Task: estimate the rVV10 result for Os2USi2 (Fmmm).
Answer: density of states within about 0.4 eV of the Fermi level 0.887 states/eV per atom and largest spin moment on one atom 1.598 μB

Q: What does DFT (PBEsol) give for Al3ScGe2Se2 (I4/mmm)?
A: The density of states within about 0.4 eV of the Fermi level is 0.307 states/eV per atom, the shear modulus (Hill average) is 31.08 GPa, the Young's modulus (Hill average) is 82.00 GPa, the energy of mixing from Sc2GeSe and Al2GeSe in the P4/mmm structure is 91.71 meV/atom, the Poisson's ratio (Hill average) is 0.319 and the longitudinal speed of sound in a polycrystal is 5.052 km/s.

Q: What does HSE12s give for Zn3Ni2Ca (P6/mmm)?
A: The density of states within about 0.4 eV of the Fermi level is 0.400 states/eV per atom.

Task: estimate the rVV10 result for a Bi substitutional on Zr in Ti2ZrN3 (P-3m1) (1 in every 8 substituted).
Answer: density of states within about 0.4 eV of the Fermi level 0.413 states/eV per atom

Task: estimate the r²SCAN+SOC result for a La substitutional on Ba in In2YBa (P4/mmm) (1 in every 8 substituted).
Answer: density of states within about 0.4 eV of the Fermi level 0.617 states/eV per atom

Q: What does r2SCAN meta-GGA give for Ti3O4 (I4/mmm)?
A: The density of states within about 0.4 eV of the Fermi level is 0.360 states/eV per atom.

Task: estimate the r2SCAN meta-GGA result for a Zn substitutional on Al in AlNiHf4 (I422) (1 in every 4 substituted).
Answer: density of states within about 0.4 eV of the Fermi level 1.072 states/eV per atom

Q: What does DFT (PBEsol) give for In4Cu4AgPd3 (P3m1)?
A: The density of states within about 0.4 eV of the Fermi level is 0.332 states/eV per atom.

Q: What does rMS-RPBEl give for Ba3Au8Sn3 (C2/m)?
A: The density of states within about 0.4 eV of the Fermi level is 0.404 states/eV per atom.

Q: What does HSE06 hybrid DFT give for a Ni substitutional on Zn in Zn4TiZr (F-43m) (1 in every 16 substituted)?
A: The density of states within about 0.4 eV of the Fermi level is 0.348 states/eV per atom, the spin polarisation near the Fermi level is -2.86 % and the largest spin moment on one atom is 1.666 μB.

Q: What does HISS give for a Sn substitutional on Sb (site 3 of 3) in GaBPSb (Cm) (1 in every 6 substituted)?
A: The density of states within about 0.4 eV of the Fermi level is 0.066 states/eV per atom.

Q: What does r²SCAN+rVV10 give for an Au substitutional on Ru (next to 3 La and 6 Mg) in RuLaMg (P31m) (1 in every 9 substituted)?
A: The density of states within about 0.4 eV of the Fermi level is 0.510 states/eV per atom.

Q: What does DFT (PBEsol) give for Li substituting for Zn in Sc4AuZnGa2 (R-3m) (1 in 4)?
A: The density of states within about 0.4 eV of the Fermi level is 0.720 states/eV per atom.

Task: estimate the r²SCAN-L result for a S substitutional on O in cubic perovskite FeSrO3 (Pm-3m) (1 in every 24 substituted).
Answer: density of states within about 0.4 eV of the Fermi level 0.268 states/eV per atom, spin polarisation near the Fermi level -33.75 %, net spin moment of the cell 28.2 μB and largest spin moment on one atom 2.929 μB

Task: estimate the HISS result for Hf3Zr2CN4 (C2/m).
Answer: density of states within about 0.4 eV of the Fermi level 0.226 states/eV per atom

Q: What does r²SCAN+rVV10 give for a Sn substitutional on Ge (7-fold site) in Ni2ZrGe3 (I4/mmm) (1 in every 12 substituted)?
A: The density of states within about 0.4 eV of the Fermi level is 0.376 states/eV per atom.

Task: estimate the HISS result for neutral H in an interstitial position in Pt6WV (P-6m2) (24-site supercell).
Answer: density of states within about 0.4 eV of the Fermi level 0.300 states/eV per atom

Q: What does BEEF-vdW give for RhIrMnHf (F-43m)?
A: The density of states within about 0.4 eV of the Fermi level is 0.426 states/eV per atom, the spin polarisation near the Fermi level is -19.92 % and the largest spin moment on one atom is 3.841 μB.

Task: estimate the r2SCAN meta-GGA result for a neutral P-on-Ga antisite (next to 1 N) in Ga2Al2N3P (R3m) (32-atom cell) (remark: doubtful).
Answer: density of states within about 0.4 eV of the Fermi level 0.040 states/eV per atom

Q: What does r2SCAN meta-GGA give for a neutral Mo vacancy (next to 12 Fe, 3 Mo and 1 Sc) in Fe8Mo3Sc (P3m1) (36-site supercell) (remark: doubtful)?
A: The density of states within about 0.4 eV of the Fermi level is 0.825 states/eV per atom, the spin polarisation near the Fermi level is 12.43 %, the net spin moment of the cell is 53.7 μB and the largest spin moment on one atom is 2.692 μB.

Q: What does r²SCAN+D3(BJ)-ATM give for Y5Ge3C (P6_3/mcm)?
A: The density of states within about 0.4 eV of the Fermi level is 0.481 states/eV per atom.

Q: What does MS2 give for Ta2VHfGe2 (I4mm)?
A: The density of states within about 0.4 eV of the Fermi level is 0.516 states/eV per atom.

Q: What does HISS give for Rh2MgSi (Cmcm)?
A: The density of states within about 0.4 eV of the Fermi level is 0.330 states/eV per atom.

Task: estimate the HSE06 hybrid DFT result for an Ag substitutional on Ru in Ga3RuTb (Pm-3m) (1 in every 6 substituted).
Answer: density of states within about 0.4 eV of the Fermi level 0.286 states/eV per atom, spin polarisation near the Fermi level 0.01 % and largest spin moment on one atom 6.063 μB